Computed values

According to r2SCAN+D3(BJ)-ATM+SOC, P3W2 (space group #12) has an atomic volume of 15.4 Å^3/atom.
According to GAM, AuSnInSe3 (space group Cmcm) has an electron effective mass m* of 0.31 m₀.
According to r2SCAN+SOC, the point defect Zr_{Bi}× in Bi2GaZr6 (space group #189) (vs. pure elements, 27 atoms/cell) (remark: doubtful: it includes the strain energy of another functional's geometry) has a formation energy E_f of 3.10 eV.
At the OFR2 level, MnP-type PdSi (space group Pnma) shows a mean density of states in a window of roughly ±0.4 eV centred on EF of 0.281 states/eV per atom.
According to PBEsol, the HfZnZr4 (110) surface (space group #123) (4.4 Å thin film) has an E_vac − EF of 3.97 eV.
According to r2SCAN, the BaMgPdSr (11-20) surface (space group #160) (9.1 Å thin film) has a surface energy per unit area of 0.47 J/m².
According to HSE06, the point defect In_{Pd} (site 4 of 4) in Pd9Y2Zr (space group #123) (substitution level 1/18) (remark: doubtful: it includes the strain energy of another functional's geometry) has a substitutional energy of 0.65 eV.
At the LDA level, the (110) surface of half-Heusler ScNiBi (space group F-43m) (4.4 Å film) shows an ionisation energy of 4.09 eV.
At the PBEsol level, the Ag6Au2Sb (010) surface (space group #71) (13.0 Å thin film) shows a mean density of states in a window of roughly ±0.2 eV centred on EF of 0.325 states/eV per atom.
According to LDA, the Fe4Si2Zr (100) surface (space group #136) (10.3 Å thin film) (remark: doubtful: it includes the strain energy of another functional's geometry) has a surface energy per unit area of 3.26 J/m².
At the PBEsol level, TiNi8 (space group I4/mmm) shows a length of lattice vector a of 7.426 Å, a cell length c of 3.505 Å, a density ρ of 8.890 g/cc, a mean NN distance of 2.452 Å and an average distance from Ni to its 12 nearest neighbors of 2.475 Å.
At the HSE06 level, La2Pd4P3 (space group C2) shows a mean density of states in a window of roughly ±0.4 eV centred on EF of 0.178 states/eV per atom.
At the r2SCAN level, the (100) surface of Cs2PbCl2At2 (space group I4/mmm) (11.3 Å film) shows an electron affinity χ of 2.53 eV.
According to PBEsol, NSSc2 (space group #194) has a ΔHf of -2.04 eV per atom.
According to PET-OMat-S (machine-learned potential), PtCo3Ge4 (space group Pm) has an elastic Debye temperature θD of 353.9 K.
According to PET-OMAD-S+D3(BJ) (machine-learned potential), the PdSiTi (010) surface (space group #62) (3.7 Å thin film) has a surface energy per unit area of 2.92 J/m².
At the HSE06 level, the point defect In_{Pb} (site 1 of 2) in CdPbSe2 (space group #12) (substitution level 1/12) (remark: doubtful: it includes the strain energy of another functional's geometry) shows a substitutional energy of 0.57 eV.
At the WC level, Mn2Pd3Au6 (space group C2/m) (remark: doubtful: it includes the strain energy of another functional's geometry) shows a ΔHf of -0.15 eV per atom.
At the r2SCAN+D3(BJ) level, CrS5SeTa2 (space group #8) shows a length of lattice vector a of 5.726 Å, a b lattice parameter of 9.881 Å, a cell length c of 6.444 Å, a density ρ of 6.212 g/cc, a mean NN distance of 2.421 Å and a β (conventional cell) of 106.7 deg.
At the HSEsol level, the Ca5Mg4Y (110) surface (space group #123) (8.2 Å thin film) (remark: doubtful) shows a mean density of states in a window of roughly ±0.2 eV centred on EF of 0.808 states/eV per atom.
At the PBEsol level, the point defect Be_{Ru} in B2 RuTi (substitution level 1/16) shows a substitutional energy of 1.47 eV.
According to optPBE-vdW, Ga2LiRh4Zn (space group #123) has a mean density of states in a window of roughly ±0.4 eV centred on EF of 0.511 states/eV per atom.
According to r2SCAN, Se substituting for Br (3-fold site) in Ba4SbBr5 (space group C2/m) (1 in 15) has a mean dopant-site bond length (CN = 3) of 3.111 Å and a change in cell volume per atom of -3.457 %.
At the WC level, the BaBr6Ca2 (11-20) surface (space group #162) (14.7 Å thin film) shows an electron affinity χ of 2.59 eV.